| Compound | Symmetry | Method | net spin moment [μB/atom] |
|---|---|---|---|
| CuLiO | No. 139 | r2SCAN | 0.0 |